DFT-PBE gives a sheet of TiSeTe (-1% uniaxial strain along a shortest lattice vector) (remark: doubtful) a work function Φ of 5.02 eV.
DFT-PBE predicts that Sc$_{3}$GaO$_{6}$ [R3] (remark: doubtful) has a hole effective mass m$_{h}$* harmonically averaged over directions of 1.285 m_e.